{"compound": "amorphous SiO2 with 4.1 OH per nm²", "system": "reaction O-H* + HfCp(NMe2)3 → O-Hf(C5H5)(NMe2)2* + HNMe2 (HfCp(NMe2)3 = (cyclopentadienyl)tris(dimethylamido)hafnium) at a full inhibitor layer of 1,3-dimethylimidazol-2-ylidene (bound by IMe + H* → C5H9N2*; 0.7 per nm²), 1.45 nm² cell", "method": "r²SCAN+rVV10", "remark": "an unconfirmed saddle; one patch of a glass that a learned potential made; the slab has a lower form", "net Bader charge of the reacting O atom at the TS [e]": -1.55, "net Bader charge of the reacting H atom at the TS [e]": 0.61, "net Bader charge of the reacting Hf atom at the TS [e]": 2.36, "net Bader charge of the reacting N atom at the TS [e]": -1.25}
{"compound": "amorphous Al₂O₃ film surface with an areal OH density of 7.2/nm²", "system": "reaction O-H* + MoCl5 → O-MoCl4* + HCl at a full inhibitor layer of bis(dimethylamino)dimethylsilane (bound by SiMe2(NMe2)2 + H* → SiC4H12N* + C2H7N; 1.8 per nm²), 1.11 nm² supercell", "method": "r²SCAN+rVV10", "remark": "one patch of a glass that a learned potential made; the slab has a lower form", "net Bader charge of the reacting O atom at the TS [e]": -1.21, "net Bader charge of the reacting H atom at the TS [e]": 0.49, "net Bader charge of the reacting Mo atom at the TS [e]": 2.14, "net Bader charge of the reacting Cl atom at the TS [e]": -0.50}
{"compound": "amorphous HfO₂ film surface with an areal OH density of 6.7/nm²", "system": "reaction OH* + CF3C2H4SH → C3H4F3S* + H2O, 1.19 nm² supercell", "method": "r²SCAN+rVV10", "remark": "one patch of a glass that a learned potential made", "net Bader charge of the reacting O atom at the TS [e]": -1.22, "net Bader charge of the reacting S atom at the TS [e]": -0.47, "net Bader charge of the reacting H atom at the TS [e]": 0.46}